First-principles data

formula  symmetry  theory  energy of mixing from SrNi2As2 and SrCu2As2 in the I4/mmm structure [meV/atom]
SrCuNiAs<sub>2</sub>  F222  SevenNet-l3i5 (machine-learned potential)  6.263